Simulation summary

With r²SCAN, we obtain for AuAg3Se2 in R32, no. 155 an electron effective mass m* of 0.20 mₑ. With r²SCAN, we obtain for Be2KF5 in C2, no. 5 a n(K 3p) per atom summed over filled states of 6.0, a mean energy of the filled potassium 3p states measured from the valence band edge of -8.89 eV, a n(F 2p) per atom summed over filled states of 5.6 and a mean energy of the filled fluorine 2p states measured from the valence band edge of -1.74 eV. With r2SCAN+U, we obtain for manganese trifluoride (MnF3) in Pm-3m, no. 221 a first-neighbor distance r(Mn–F) of 1.92 Å. With r²SCAN, we obtain for In8RhLa2 in P4/mmm, no. 123 a ΔH_f of -0.6 eV per atom. Calculations on potassium tetrabromopalladate (K2PdBr4) in P4/mmm, no. 123 with r2SCAN+rVV10 yield a basal-plane hole effective mass of 9.9 mₑ and a c-axis hole mass m_h,c of 1.7 mₑ. With r2SCAN+U+rVV10, we obtain for CrPbCs2Br6 in I4/mmm, no. 139 a formation energy relative to the convex hull of 34 meV/atom, a mass per unit volume of 4.77 g/cm³ and an E_form (SOC) of -1.412 eV per atom. With r2SCAN+rVV10, we obtain for La5PTe4 in I4/mmm an ε_2^inter(0.5 eV) of 18, an ε_2^inter(0.75 eV) of 16, an ε_2^inter(1 eV) of 6.6, an ε_2^inter(1.25 eV) of 3.3, an ε_2^inter(1.5 eV) of 2.4 and an ε_2^inter(2 eV) of 2.7. Calculations on Pt5CaAs in R-3, no. 148 with r²SCAN yield an ε_2^inter(3 eV) of 15 and an ε_2^inter(5 eV) of 6.9. Calculations on GeNb3O6 in P63/mcm, no. 193 with r²SCAN (remark: metallic, and in good metals electrons carry most of the heat) yield a B/G of 2.19, a longitudinal wave speed c_L of 6.04 km/s, a speed of sound (transverse waves) of 3.22 km/s, a mean acoustic wave velocity of 3.60 km/s, a θ_D of 452 K and a minimum lattice thermal conductivity κ_min of 1.2 W m-1 K-1. Calculations on CsDyZnTe3 in Cmcm with r2SCAN+rVV10 yield an electron DOS effective mass of 1.2 mₑ, an effective density of states in the conduction band at 300 K of 3.2e+19 per cm³, an energy separation to the next conduction band of 0.23 eV, an effective hole mass of 0.45 mₑ, a m*_DOS,h of 0.74 mₑ and a valence band effective density of states N_v at 300 K of 1.6e+19 per cm³. With r²SCAN, we obtain for Au4CuTa in P4/mmm, no. 123 a reflectivity at 450 nm of 47 %, a reflectivity at 550 nm of 62 %, a reflectivity at 633 nm of 69 % and a reflectivity at 650 nm of 70 %. With r2SCAN+rVV10, we obtain for indium monobismuthide (InBi) in P4/nmm, no. 129 a mean Bader atomic volume of indium of 26.1 Å^3 and a mean Bader atomic volume of bismuth of 34.9 Å^3.